DD-PBE0 on HSE06 geometries run on 4H-SiC, phosphorus-for-carbon substitution paired with a vanadium-for-silicon substitution, 4H polytype, charge +1, spin 1/2, on the quasi-cubic site of C and the quasi-cubic site of Si, about Cs symmetry, nucleus: Si with 4 C at 1.86 to 1.89 Å, 3.22 Å from the atom with the most spin, mean of 2 alike (remark: the isotropic part lacks core polarization) finished: isotropic ²⁹Si hyperfine coupling a = -9.07 MHz, axial ²⁹Si hyperfine coupling b (A∥ = a + 2b) = -0.89 MHz